Computed values

We ran r2SCAN on Co on a lattice site (Co_C) in diamond (carbon) (M_tot = 2 μ_B at q = -1, M_tot = 3 μ_B at q = -2) (remark: such energies were too low in their lab check) and found that its vertical optical ionization energy, electron to the conduction band, initial charge state -2 is 0.39 eV, its vertical emission energy for radiative capture of a hole by the defect in charge state -2 is 3.97 eV and its vertical hole photoionization energy of the defect in charge state -1 is 4.34 eV. When a Zn atom (with a share of the trapped electrons; neighbours O at 2.03, 2.03 and 2.04 Å; nearest metal Zn at 2.67 Å; 1.66 Å from the defect) at an O vacancy with one H 3.4 Å away (charge -1; as H on metal; the missing O was bonded to 1 Ga and 2 Zn; the metals nearest to the vacant site are Zn at 1.6 Å, Zn at 1.7 Å, Zn at 2.1 Å, Zn at 2.2 Å and Zn at 3.3 Å) in amorphous 1:1:4 indium-gallium-zinc oxide is calculated with LAK on r2SCAN geometries (remark: such values missed their lab check; a learned potential made the glass; it may ionize in a larger cell; metals trap two of the electrons, and in HSE06 such forms are almost never as stable as charge +1; includes a lasting rearrangement of the glass), the zinc-67 quadrupolar coupling C_Q is 19.5 MHz and the electric field gradient asymmetry parameter is 0.12. We ran RPBE//rev-vdW-DF2 on the elementary step COH* + * → CO* + H* on Ni₂Al₃(101̄1) with Al termination and found that its forward activation barrier from the adsorbed reactant is 1.43 eV. We ran LDA on NaCl-type AlN with 4.17% B and 4.17% Gd substitution on the cation sublattice (fully relaxed, single Al₄₄B₂Gd₂N₄₈ SQS) (remark: not checked against measurements) and found that its lattice constant a is 4.074 Å. When a Ge atom (bonded to 2 Si at 2.33 to 2.35 Å, 1 Ge at 2.42 Å and 1 Sb at 2.60 Å; bonded to the added Sb; 1.9 Å into the Si0.75Ge0.25 from the Si0.75Ge0.25/SiO2 interface at the channel's lower face) at a Si dangling bond (backed by two Ge and one Si) with Sb in place of the Si (charge 0; 0.2 Å into the Si0.75Ge0.25 from the Si0.75Ge0.25/SiO2 interface at the channel's lower face) in a stack of HfO₂/SiO₂ on strained Si₀.₇₅Ge₀.₂₅(001) lattice-matched in plane to Si is calculated with r2SCAN ΔSCF on HSE06 geometries (remark: atoms' shifts narrowly missed their lab check; one small model of the interface; the alloy is an ordered stand-in), the XPS binding-energy shift of Ge 2p from the same atom's defect-free value is 0.06 eV. When the reaction Rh(MeCp)* + O* → Rh* + cyclo[C(CH3)(O)CHCHCHCH]* on Rh(100) is calculated with harmonic transition-state theory on RPBE//rev-vdW-DF2 (remark: a ligand is bound by another atom than usual; an adsorbate's ring lies on the surface, and has nearly left its metal; the saddle is only one stage's, and another may be higher; DFT didn't follow the whole path), the log10 k_fwd (s⁻¹ per site, unit coverages) at 200 °C is -3.3, the log10 k_fwd (s⁻¹ per site, unit coverages) at 300 °C is -0.5 and the log10 k_fwd (s⁻¹ per site, unit coverages) at 400 °C is 1.4. We ran harmonic transition-state theory on optB88-vdW//rev-vdW-DF2 on the reaction Ir(CH2CHCH2)3* + O* → Ir(CH2CHCH2)2(CH2CHCH)* + OH* on Ir(111) precovered with 7.4 O per nm² (1.61 nm² cell) (remark: the same calculation in rev-vdW-DF2 missed its lab check on clean surfaces' barriers; the barrier may be far too high, as the path may not begin at the reactant's lowest pose; may be too fast, as any rise to the separated fragments isn't counted) and found that its log10 k_fwd (s⁻¹ per site, unit coverages) at 200 °C is -1.2, its log10 k_fwd (s⁻¹ per site, unit coverages) at 300 °C is 1.3 and its log10 k_fwd (s⁻¹ per site, unit coverages) at 400 °C is 3.0. When Si on Hf's site near the interface of HfO2/SiO2 on Si(001) (0.1 Å into the amorphous SiO2 from interface 3, the second interface of SiO2 with HfO2, at a site bonded to 7 O) is calculated with HSE06 (remark: one site in one model), the net spin magnetic moment in charge state 0 is 0.00 μB, the distance from the Si atom to its nearest bonded neighbor, O, in the 0 charge state is 1.696 Å and the IAO partial charge on Si (charge state 0) is 1.71 e.